compound, symmetry, functional, result
SrPd2CuGa4, R-3m, DFT (r2SCAN), wavelength of the reflectance dip 410 nm; R at the reflectance dip 39 %
kröhnkite-type Na2Fe(SO4)2·2H2O, -, hybrid DFT (HSE06), computed E_g^dir 4.32 eV